DFT results

interstitial H in amorphous In-Ga-Zn oxide (In:Ga:Zn = 1:2:1), 171-atom sample no. 7 / DD-PBE0 + transition-state theory with r2SCAN prefactors (remark: a learned potential made the glass; the activation energy is too high, to judge by measurements) / log10 of the defect's diffusivity in cm²/s (at 100 °C, Fermi level at the conduction band minimum, with trapping at charge -1): -16.8 / log10 of the defect's diffusivity in cm²/s (at 300 °C, Fermi level at the conduction band minimum, with trapping at charge -1): -11.5 / log10 of the defect's diffusivity in cm²/s (at 400 °C, Fermi level at the conduction band minimum, with trapping at charge -1): -10.1
O vacancy in low-density a-InGaZnO4 (density 4.75 g/cm³), number of atoms: 168, sample index: 4 / r2SCAN + transition-state theory (remark: a learned potential made the glass; not checked against measurements; corrected for the glass's own relaxation) / log10 of the defect's diffusivity in cm²/s (charge +2, at 100 °C): -18.8 / log10 of the defect's diffusivity in cm²/s (charge +2, at 200 °C): -15.0 / log10 of the defect's diffusivity in cm²/s (charge +2, at 300 °C): -12.6 / log10 of the defect's diffusivity in cm²/s (charge +2, at 400 °C): -10.9
interstitial H in non-crystalline In-Ga oxide of metal ratio In:Ga = 3:1, number of atoms: 180, sample index: 3 / HSE06 (relaxed in HSE06) + transition-state theory with r2SCAN prefactors (remark: a learned potential made the glass; the activation energy is too high, to judge by measurements) / log10 of the defect's diffusivity in cm²/s (charge +1, at 100 °C): -17.2 / log10 of the defect's diffusivity in cm²/s (charge +1, at 200 °C): -13.8 / log10 of the defect's diffusivity in cm²/s (charge +1, at 300 °C): -11.6 / log10 of the defect's diffusivity in cm²/s (charge +1, at 400 °C): -10.1
an O vacancy in amorphous In-Ga oxide (In:Ga = 1:1), 180-atom sample no. 1 / HSE06 (relaxed in HSE06) + transition-state theory with r2SCAN prefactors (remark: a learned potential made the glass; not checked against measurements; the highest saddle's energy is only estimated) / log10 of the defect's diffusivity in cm²/s (at 100 °C, Fermi level at the conduction band minimum, with trapping at charge 0): -20.5 / log10 of the defect's diffusivity in cm²/s (at 200 °C, Fermi level at the conduction band minimum, with trapping at charge 0): -16.5 / log10 of the defect's diffusivity in cm²/s (at 300 °C, Fermi level at the conduction band minimum, with trapping at charge 0): -14.0 / log10 of the defect's diffusivity in cm²/s (at 400 °C, Fermi level at the conduction band minimum, with trapping at charge 0): -12.2